Computed values

Task: estimate the DFT-r2SCAN result for a-Ge–As–Se (47 at.% Ge, 8 at.% As and 45 at.% Se) (remark: a learned potential made the glass).
Answer: static dielectric constant 19.3

Task: estimate the r²SCAN with HSE06's shift result for a-Ga–Ge–Se (18 at.% Ga, 50 at.% Ge and 32 at.% Se) (remark: a learned potential made the glass; this method failed a lab check: Tauc gap, between like materials).
Answer: calculated Tauc gap 0.798 eV

Task: estimate the r²SCAN+rVV10 result for a-Hf-Si-La-O-N (cation ratio Hf:Si:La = 43:40:17, N/(N+O) = 0.18) (remark: a learned potential made the glass).
Answer: density 6.381 g/cm³, Young's modulus 109 GPa, mean coordination of the cations 5.41, mean bond length 2.077 Å and formation energy -3.06 eV/atom

Q: What does r²SCAN with HSE06's shift give for a-Ge–Sb–Te (30 at.% Ge, 18 at.% Sb and 52 at.% Te) (remark: a learned potential made the glass; this method failed a lab check: Tauc gap, between like materials)?
A: The calculated Tauc gap is 0.511 eV.

Q: What does DFT-r2SCAN give for amorphous La59Hf29Al12 oxide (remark: a learned potential made the glass)?
A: The static dielectric constant is 21.1.

Q: What does r²SCAN with HSE06's shift give for a-Ga–Sb–Te–Se (17 at.% Ga, 15 at.% Sb, 62 at.% Te and 6 at.% Se) (remark: a learned potential made the glass)?
A: The refractive index at 1550 nm is 4.364.

Q: What does a learned potential give for amorphous As27Sb18Si11Se44?
A: The density is 4.383 g/cm³, the number density is 33.00 atoms/nm³ and the mean coordination is 2.728.

Q: What does r²SCAN with HSE06's shift give for a-As–Sb–Te–Se (24 at.% As, 16 at.% Sb, 36 at.% Te and 24 at.% Se) (remark: a learned potential made the glass; this method failed a lab check: Tauc gap, between like materials)?
A: The calculated Tauc gap is 0.881 eV.